First-principles data

* CoNi3Cu2 in P3m1: r²SCAN V/N 10.8 Å^3/atom
* VMo4Ir5 in P4/mmm, (101) face, 10.8 Å slab: HISS electron work function 4.39 eV